Simulation summary

## Zn substituting for Ni at the Σ3 (112)[1-10] symmetric tilt grain boundary in CsCl-type NiAl, substituting for Ni 1.3 Å from the boundary plane, one solute atom per 0.80 nm²
DFT-r2SCAN results
remark: not checked against measurements
impurity segregation energy with respect to a substitutional lattice site in bulk NiAl (negative if bound): -0.34 eV